Pb4S3Se (space group Pmmn), (010) surface, 9.0 Å film / DFT (r2SCAN) / electron affinity: 3.39 eV
B2NP(110) surface (space group Pmc21), 10.0 Å film / WC / electron affinity: 4.18 eV
SrH4N2(001) surface (space group I41/amd), 13.6 Å film / WC / electron affinity: 1.86 eV
Sc2S3(001) surface (space group Fddd), 16.4 Å film / DFT (r2SCAN) / electron affinity: 4.21 eV
fluorite-type RaF2(110) surface, 9.0 Å film / DFT-PBEsol / electron affinity: 0.96 eV
CuYO3(010) surface (space group Pbcm), 18.2 Å film / hybrid DFT (HSE06) / electron affinity: 4.43 eV
CdMgSSe(100) surface (space group Pmn21), 10.4 Å film / sX-LDA / electron affinity: 3.98 eV
In3P2As(100) surface (space group C2), 18.9 Å film / DFT (r2SCAN) / electron affinity: 4.17 eV
ZnCd3STe3(11-20) surface (space group R3m), 8.8 Å film / DFT (LDA) / electron affinity: 4.12 eV
baddeleyite-type TiO2(010) surface, 4.9 Å film / SCAN / electron affinity: 3.75 eV; vs experiment: TiO2 (phase not stated): electron affinity 4 eV
ordered Mg0.25Zn0.75O(001) surface (space group C2/m), 11.1 Å film / DFT-PBEsol / electron affinity: 4.40 eV
BeAg2SnSe4 (space group I-4), (100) surface, 8.8 Å film / r2SCAN+rVV10 / electron affinity: 3.94 eV
CdBa2P2(100) surface (space group Cmc21), 8.9 Å film / vdW-DF-C09 / electron affinity: 2.19 eV
GaCrSe3 (space group Cmc21), 2D sheet, 2 layers / DFT (LDA) / electron affinity: 5.13 eV
perovskite ScYO3(001) surface, 10.8 Å film / HSE12 / electron affinity: 1.50 eV
LiO(110) surface (space group Pnma), 7.9 Å film / DFT (LDA) / electron affinity: 2.48 eV
Ga2MnO4(010) surface (space group C2/m), 7.5 Å film / HISS (remark: not the ground state) / electron affinity: 2.98 eV
Pt2SnV2Se10 (space group Cm), 2D sheet, 2 layers / HSE06+D3(BJ) (remark: doubtful: this k-mesh is coarse for a metal) / electron affinity: 5.61 eV
Ca2PF(010) surface (space group Pmmn), 10.6 Å film / TPSS / electron affinity: 1.93 eV
ZnHgCd3S5(11-20) surface (space group R3m), 6.1 Å film / hybrid DFT (HSE06) / electron affinity: 3.86 eV
In3Ga2As5 (space group C2), (100) surface, 14.0 Å film / DFT-PBEsol / electron affinity: 3.71 eV
MgF2, (110)-cut slab, about 10 Å thick, with Cl for the outermost F / hybrid DFT (HSE06) / electron affinity: 3.16 eV
AgZnGaTe3 (space group Cm), (010) surface, 6.5 Å film / mTASK / electron affinity: 3.30 eV
PtHfS3Se, 2D sheet / r2SCAN+D3(BJ) (remark: doubtful) / electron affinity: 5.23 eV
CoPSe(001) surface (space group Pbca), 5.5 Å film / HLE16 / electron affinity: 6.02 eV
SnHfS3Se(110) surface (space group Imm2), 15.6 Å film / hybrid DFT (HSE06) / electron affinity: 5.20 eV
ordered HgS0.5Se0.5(110) surface (space group I-42d), 8.5 Å film / HISS / electron affinity: 4.54 eV
YI3, 2D sheet / vdW-DF-cx / electron affinity: 3.48 eV
SnPb4Se4Te(010) surface (space group Cm), 8.7 Å film / DFT (LDA) / electron affinity: 3.91 eV
Na4UO5 (space group I4/m), (001) surface, 4.6 Å film / hybrid DFT (HSE06) / electron affinity: 1.15 eV
ZnNaAsO4(100) surface (space group I-4), 12.8 Å film / mBEEF / electron affinity: 4.27 eV
RuSe2 (space group C2/m), 2D sheet, 2 layers / HSE06+D3(BJ) (remark: doubtful: this k-mesh is coarse for a metal) / electron affinity: 4.50 eV